[r²SCAN] La2PdAu3Si4 [P-4m2]: average Bader volume of La = 21.2 Å^3, average Bader volume of Pd = 19.8 Å^3, average Bader volume of Au = 23.6 Å^3, average Bader volume of Si = 15.2 Å^3
[r2SCAN+U] BaSr7Cu2Co6O24 [Amm2]: magnetization = 0.43 T, spin polarization at the Fermi level = -29 %